At the HSE06 on r2SCAN geometries level, a Ga atom (bonded to 5 O at 1.87 to 2.03 Å) in Ga-Zn-O in the amorphous phase (Ga:Zn at. ratio 2:1) (defect-free, quenched sample 7) (remark: such values missed their lab check; a learned potential made the glass) shows a gallium-71 quadrupolar coupling C_Q of 28.9 MHz.
According to r2SCAN, a Ga atom (bonded to 4 O; 3.71 Å from the defect) at interstitial H (charge +1; as a hydroxyl; nearest metals Ga at 2.4 Å, Ga at 2.4 Å, Ga at 2.8 Å, Zn at 2.9 Å and Ga at 3.0 Å) in Ga-Zn-O in the amorphous phase (Ga:Zn at. ratio 5:1) (remark: such values missed their lab check; a learned potential made the glass) has a gallium-71 quadrupolar coupling C_Q of 10.1 MHz and an electric field gradient asymmetry parameter of 0.42.
According to LAK on r2SCAN geometries, a Ga atom (bonded to 4 O; 3.06 Å from the defect) at an O vacancy (charge +2; the missing O was bonded to 1 In, 1 Ga and 1 Zn; nearest metals Zn at 2.4 Å, Ga at 2.8 Å, In at 2.9 Å, Ga at 3.1 Å and Ga at 3.2 Å) in non-crystalline In–Ga–Zn oxide with [In]:[Ga]:[Zn] = 1:2:1 (remark: such values missed their lab check; a learned potential made the glass; the sign means little, as η is near 1) has a gallium-71 quadrupolar coupling C_Q of -16.0 MHz.
According to r2SCAN, a Ga atom (bonded to 4 O; 3.96 Å from the defect) at an O vacancy (charge 0; the missing O was bonded to 4 Ga; nearest metals Ga at 1.2 Å, Ga at 1.7 Å, Ga at 2.2 Å, Ga at 2.5 Å and Ga at 3.5 Å) in amorphous-phase Ga2O3 (remark: such values missed their lab check; a learned potential made the glass) has a gallium-71 quadrupolar coupling C_Q of 10.9 MHz and an electric field gradient asymmetry parameter of 0.22.
At the HSE06 on r2SCAN geometries level, a Ga atom (bonded to 4 O; 2.08 Å from the defect) at an O vacancy with one H 3.9 Å away (charge -1; as H on metal; the missing O was bonded to 1 In, 2 Ga and 1 Zn; the metals nearest to the vacant site are Zn at 1.5 Å, Ga at 1.8 Å, Ga at 2.1 Å, Zn at 2.6 Å and In at 3.6 Å) in non-crystalline In–Ga–Zn oxide with [In]:[Ga]:[Zn] = 2:3:1 (remark: such values missed their lab check; a learned potential made the glass; metals trap two of the electrons, and in HSE06 such forms are almost never as stable as charge +1; the sign means little, as η is near 1) shows a gallium-71 quadrupolar coupling C_Q of -26.1 MHz.
At the HSE06 on r2SCAN geometries level, a Ga atom (bonded to 4 O; 3.83 Å from the defect) at an O vacancy holding two H (charge +2; as one H on metal and a hydroxyl; the missing O was bonded to 3 Ga; nearest metals Ga at 1.8 Å, Ga at 2.1 Å, Ga at 2.1 Å, Ga at 3.1 Å and Ga at 3.6 Å) in In-Ga-O in the amorphous phase (In:Ga at. ratio 1:5) (remark: such values missed their lab check; a learned potential made the glass) shows a gallium-71 quadrupolar coupling C_Q of -19.3 MHz.
At the r2SCAN level, a Ga atom (bonded to 5 O; 2.38 Å from the defect) (the lower in coupling of 2 such) at interstitial H (charge +1; as a hydroxyl; nearest metals Ga at 2.4 Å, Ga at 2.4 Å, Zn at 2.4 Å, Ga at 2.8 Å and Zn at 3.1 Å) in non-crystalline In–Ga–Zn oxide with [In]:[Ga]:[Zn] = 1:4:1 (remark: such values missed their lab check; a learned potential made the glass) shows a gallium-71 quadrupolar coupling C_Q of -8.5 MHz and an electric field gradient asymmetry parameter of 0.86.
At the r2SCAN level, a Ga atom (bonded to 5 O at 1.83 to 2.08 Å) in Ga-Zn-O in the amorphous phase (Ga:Zn at. ratio 1:1) (defect-free, quenched sample 8) (remark: such values missed their lab check; a learned potential made the glass) shows a gallium-71 quadrupolar coupling C_Q of -21.3 MHz and an electric field gradient asymmetry parameter of 0.68.
According to HSE06 on r2SCAN geometries, a Ga atom (neighbours O at 1.83, 1.86, 1.86, 2.02 and 2.34 Å; nearest metal In at 3.11 Å; 3.08 Å from the defect) at interstitial H (charge +1; as a hydroxyl; nearest metals Ga at 2.4 Å, In at 2.6 Å, Ga at 2.8 Å, Ga at 2.9 Å and In at 3.0 Å) in In-Ga-O in the amorphous phase (In:Ga at. ratio 2:1) (remark: such values missed their lab check; a learned potential made the glass) has a gallium-71 quadrupolar coupling C_Q of 27.3 MHz and an electric field gradient asymmetry parameter of 0.03.
At the HSE06 on r2SCAN geometries level, a Ga atom (bonded to 5 O; 3.72 Å from the defect) at interstitial H (charge +1; as a hydroxyl; nearest metals Ga at 2.5 Å, In at 2.6 Å, In at 2.8 Å, In at 3.1 Å and In at 3.3 Å) in non-crystalline In–Ga–Zn oxide with [In]:[Ga]:[Zn] = 3:2:1 (remark: such values missed their lab check; a learned potential made the glass) shows a gallium-71 quadrupolar coupling C_Q of 18.5 MHz.
At the LAK on r2SCAN geometries level, a Ga atom (bonded to 4 O; 3.04 Å from the defect) at an O vacancy with one H 2.3 Å away (charge -1; as H on metal; the missing O was bonded to 2 In and 1 Ga; the metals nearest to the vacant site are Ga at 1.4 Å, In at 1.8 Å, In at 2.2 Å, Ga at 3.3 Å and Zn at 3.5 Å) in a-InGaZnO4 (cooling rate 3 K/ps) (remark: such values missed their lab check; a learned potential made the glass; metals trap two of the electrons, and in HSE06 such forms are almost never as stable as charge +1) shows a gallium-71 quadrupolar coupling C_Q of -26.0 MHz.
At the r2SCAN level, a Ga atom (bonded to 3 O and 1 H; to 4 O without the defect; 1.69 Å from the defect) at an O vacancy holding two H (charge +2; as one H on metal and a hydroxyl; the missing O was bonded to 2 Ga; nearest metals Ga at 1.8 Å, Ga at 2.0 Å, Ga at 2.7 Å, In at 3.3 Å and In at 3.5 Å) in In-Ga-O in the amorphous phase (In:Ga at. ratio 1:2) (remark: such values missed their lab check; a learned potential made the glass) shows a gallium-71 quadrupolar coupling C_Q of -25.9 MHz and an electric field gradient asymmetry parameter of 0.39.